compound	case	theory	Ge-F distance at the transition state (a bond that the reaction forms) [Å]	Ge-H distance at the transition state (a bond that the reaction forms) [Å]	fluorine–hydrogen separation in the transition state for the bond that breaks [Å]	scissile Ge–Ge bond length in the transition-state geometry [Å]	lower bound on the imaginary frequency of the transition state [cm⁻¹]
hydrogen-terminated germanium (111) with one Ge-H bond per top-layer atom	etch step (*Ge)2Ge(OH)2 + HF(g) → (*Ge)GeF(OH)2 + *GeH (HF breaking the Ge-Ge back bond; once the site has reacted with 1 H2O), 1.25 nm² surface cell	r²SCAN+rVV10	2.04	1.80	1.15	3.15	660